TiGeSi [C2/c, no. 15] / DFT (r2SCAN) / volume: 15 Å³ per atom